monoclinic Ti8AuSn2 (C2/m); r²SCAN; plasma frequency 1.74 eV; RMS Fermi velocity 1.79 ×10⁵ m/s; resistivity–mean free path product (ρλ) 31.5 ×10⁻¹⁶ Ω m²; minimum plasma frequency 1.24 eV; largest intraband plasma frequency 2.06 eV; ρλ product along the best axis 23.3 ×10⁻¹⁶ Ω m²
trigonal Hg2NbF6 (P-31m); r²SCAN+rVV10; plasma frequency 3.09 eV; RMS Fermi velocity 9.54 ×10⁵ m/s; resistivity–mean free path product (ρλ) 48.9 ×10⁻¹⁶ Ω m²; minimum plasma frequency 0.10 eV; largest intraband plasma frequency 3.79 eV; ρλ product along the best axis 32.6 ×10⁻¹⁶ Ω m²
NiInSn (F-43m); r²SCAN; small-sphere absorption in water over the 400–700 nm range 13 μm²/μm³; small-sphere absorption in water over the 700–1350 nm range 8.1 μm²/μm³
TiVMo4 (C2/m); r²SCAN; K_0 224 GPa
orthorhombic Nb12InGa3 (Pmmm); r²SCAN; plasma frequency 3.17 eV; RMS Fermi velocity 2.16 ×10⁵ m/s; resistivity–mean free path product (ρλ) 11.8 ×10⁻¹⁶ Ω m²; minimum plasma frequency 3.07 eV; largest intraband plasma frequency 3.26 eV; ρλ product along the best axis 11.3 ×10⁻¹⁶ Ω m²
rhombohedral CaGa2I6 (R3); r²SCAN+rVV10; bulk modulus divided by modulus of rigidity 1.55; longitudinal elastic wave velocity (v_l) 2.14 km/s; shear-wave speed c_s 1.26 km/s; mean acoustic wave velocity 1.39 km/s; Θ_D 122 K; minimum phonon thermal conductivity 0.22 W m-1 K-1
rhombohedral Ra3Yb4O9 (R32); r²SCAN; formation energy -3.2 eV/atom
trigonal LiInSnCl6 (P-31c); r²SCAN+rVV10; energy separation ΔE to the next valence band 0.63 eV
BiCdVO5 (Pna21); r²SCAN; hole effective mass along c 1.2 m_e; effective mass of holes in the b direction 3.6 m_e; effective hole mass parallel to a 7.3 m_e
orthorhombic CrFeP2 (Pmc2_1); r²SCAN; nearest-neighbour bond length d(Fe–P) 2.26 angstrom; nearest-neighbour bond length d(Cr–P) 2.33 angstrom
trigonal Cm2O2(CN2) (P-3m1); r²SCAN; Cm 6d orbital occupancy per atom 1.2; centroid of the occupied Cm 6d PDOS (VBM set to zero) -3.29 eV; Cm 5f orbital occupancy per atom 7.1; centroid of the occupied Cm 5f PDOS (VBM set to zero) -0.97 eV; C 2p electron count per atom (filled states) 1.9; VBM-referenced center of mass of the occupied C 2p partial DOS -4.97 eV
orthorhombic Ca2LaGa4 (Immm); r²SCAN; reflectance at 450 nm 49 %; reflectance at 550 nm 47 %; reflectance at 633 nm 49 %; reflectance at 650 nm 50 %